Computed values

| Formula | Space group | Functional | Remark | Result |
|---|---|---|---|---|
| AlTlCO | P6$_3$mc, #186 | PBE | - | mean atomic volume 13.8 A^3/atom |
| alpha-Ti | P63/mmc | r2SCAN | doubtful: it includes the strain energy of another functional's geometry | energy relative to bcc -144.6 meV/atom |